We ran MACE-MPA-0 (machine-learned potential) on Co2Fe2Mn in Fmmm, no. 69 (remark: doubtful: it relaxed to a cell whose proportions differ from the given one's by over 8%; without LO-TO splitting) and found that its highest Γ-point phonon frequency is 248 1/cm.
When zinc silicate-II (under biaxial strain of -1.5% in the (001) plane) is calculated with PET-OMat-S (machine-learned potential), the strain energy per atom is 2.098 meV per atom and the average in-plane normal stress (+ tensile, − compressive) is -1.876 GPa.